First-principles data

gaseous Bi(iPr)Cl2 by PBE0-D3(BJ) => Bi-C distance (centre to ligand) 2.265 Å, Bi-Cl distance (centre to ligand) 2.445 Å, intrinsic atomic orbital charge on the central Bi 0.98 e, Bader charge on the central Bi 1.31 e
gaseous Bi(vinyl)2⁻, singlet, anion of: divinylbismuth by ωB97X-D3(BJ) => Bi-C distance (center to ligand) 2.224 Å, C-Bi-C angle 91 degrees
gaseous Bi(CF3)Cl2 by PBE0-D3(BJ) => Bi-C distance (centre to ligand) 2.325 Å, Bi-Cl distance (centre to ligand) 2.420 Å, intrinsic atomic orbital charge on the central Bi 1.00 e, Bader charge on the central Bi 1.41 e
gaseous BiMe2⁻, singlet, anion of: dimethylbismuth by ωB97X-D3(BJ) => Bi-C distance (center to ligand) 2.291 Å, C-Bi-C angle 91 degrees
gaseous Bi(CF3)3 by PBE0-D3(BJ) => Bi-C distance (centre to ligand) 2.316 Å, intrinsic atomic orbital charge on the central Bi 0.66 e, Bader charge on the central Bi 1.09 e
gaseous Bi(nPr)Cl2 by PBE0-D3(BJ) => Bi-C distance (centre to ligand) 2.249 Å, Bi-Cl distance (centre to ligand) 2.444 Å, intrinsic atomic orbital charge on the central Bi 0.99 e, Bader charge on the central Bi 1.33 e
gaseous BiMe2F by PBE0-D3(BJ) => Bi-C distance (centre to ligand) 2.236 Å, Bi-F distance (centre to ligand) 2.032 Å, intrinsic atomic orbital charge on the central Bi 1.10 e, Bader charge on the central Bi 1.32 e